Simulation summary

Hf3ZrNb2V2N8 (P1) by r2SCAN+rVV10 → D(E) averaged from about 0.4 eV below to about 0.4 eV above EF 0.246 states/eV per atom
SrPd2In (P6_3/mmc, #194) by BEEF-vdW → D(E) averaged from about 0.4 eV below to about 0.4 eV above EF 0.471 states/eV per atom
Mg5AuZn2 (Fmmm, #69), neutral magnesium on the zinc site, 32-atom cell by r2SCAN → D(E) averaged from about 0.4 eV below to about 0.4 eV above EF 0.302 states/eV per atom
YAu5 (F-43m, #216), neutral missing yttrium atom, 24-atom cell by r2SCAN+SOC → D(E) averaged from about 0.4 eV below to about 0.4 eV above EF 0.408 states/eV per atom
ordered LaZn2Sn0.5Ge1.5 (C222, #21), silicon atom occupying a germanium lattice site (4-fold site), 1 in 9 by optB88-vdW → D(E) averaged from about 0.4 eV below to about 0.4 eV above EF 0.393 states/eV per atom
MnFe6Ga6 (Immm, #71) by HSE06 → D(E) averaged from about 0.4 eV below to about 0.4 eV above EF 0.276 states/eV per atom, near-EF spin polarization -40.49 %, maximum local spin moment 4.081 μ_B
CaIrGa4 (Pmma, #51), mercury atom occupying a gallium lattice site (next to 2 Ca, 8 Ga and 2 Ir), 1 in 16 by r2SCAN → D(E) averaged from about 0.4 eV below to about 0.4 eV above EF 0.283 states/eV per atom
Zr3V2Ge3 (P6_3/mcm, #193), neutral zirconium self-interstitial, 32-atom cell by LDA → D(E) averaged from about 0.4 eV below to about 0.4 eV above EF 0.652 states/eV per atom
Ti4Fe3Pd (P4/mmm) by r2SCAN (remark: doubtful) → D(E) averaged from about 0.4 eV below to about 0.4 eV above EF 0.727 states/eV per atom, near-EF spin polarization -7.01 %, maximum local spin moment 1.999 μ_B
filled skutterudite LaRu4As12 (Im-3), Ir substituting for Ru, 1 in 8 by HSE06 → D(E) averaged from about 0.4 eV below to about 0.4 eV above EF 0.247 states/eV per atom
Sr5In3 (Fmmm, #69), tin atom occupying an indium lattice site (site 1 of 3), 1 in 12 by N12 → D(E) averaged from about 0.4 eV below to about 0.4 eV above EF 1.007 states/eV per atom
Mn2CoB2 (Cmmm, #65) by WC → D(E) averaged from about 0.4 eV below to about 0.4 eV above EF 0.796 states/eV per atom, near-EF spin polarization 0.14 %, maximum local spin moment 1.764 μ_B
CuGeAsS (R3m, #160), phosphorus atom occupying an arsenic lattice site, 12.5% P by HSE06 → D(E) averaged from about 0.4 eV below to about 0.4 eV above EF 0.023 states/eV per atom
Heusler HfNi2Sn, tantalum atom occupying a hafnium lattice site, 1 in 8 by r2SCAN+SOC → D(E) averaged from about 0.4 eV below to about 0.4 eV above EF 0.467 states/eV per atom
Nb6W (C2/m) by r2SCAN → D(E) averaged from about 0.4 eV below to about 0.4 eV above EF 1.193 states/eV per atom
VW5Mo6 (Immm, #71), niobium atom occupying a molybdenum lattice site (next to 2 V and 6 W), 1 in 12 by r2SCAN → D(E) averaged from about 0.4 eV below to about 0.4 eV above EF 0.458 states/eV per atom